DFT results

crystal, symmetry, case, functional, remark, "equilibrium E_a for diffusion via vacancies, from the ground-state site [eV]"
cubic Au, #225, Ag dissolved, RPBE on r2SCAN geometries, the same calculation in r2SCAN missed its lab check on differences between solutes, 0.79